Simulation summary

| compound | symmetry | system | method | mean distance to the nearest neighbour [Å] | mean distance from the Nb site to its 6 nearest neighbours [Å] |
|---|---|---|---|---|---|
| TaNb2 | Fd-3m | on the lattice of TaV2 | PBEsol | 2.636 | 2.493 |